DFT results

According to DFT (PBEsol), the (110) surface plane of CsBeCl3 (C2/m, monoclinic) (20.9 Å thin film) has an ionization potential of 6.51 eV. According to hybrid DFT (HSE06), ordered Ta0.5Nb0.5 (R-3m, rhombohedral) has a V/N of 18.4 Å³ per atom.